* InTeI [P21/c], (101) surface: r2SCAN+rVV10 specific surface energy 0.2 J m-2
* Ba6Ga2TeO12 [#69]: r2SCAN+rVV10 elastic shear modulus 41 GPa, Young's modulus 108 GPa